Formula  Symmetry  System  Method  Remark  Result
Mg3RhAl3Si2(10-10) slab  P-62m  t_film = 5.8 Å  DFT-r2SCAN  -  DOS within ~0.2 eV of E_F 0.497 states/eV per atom
Mg2InSbO6  R3  -  MACE-MPA-0 (machine-learned potential)  -  ΔH_f -2.17 eV per atom
UCoP2  P4/nmm  -  DFT-PBEsol  -  volume per atom 15.0 A^3/atom
TiSn3S4Se4  C2  neutral Se vacancy (V_Se) (site 1 of 2), 24-atom cell, μ_i = μ_i(pure element)  DFT (LDA)  doubtful: it includes the strain energy of another functional's geometry  energy of formation 0.84 eV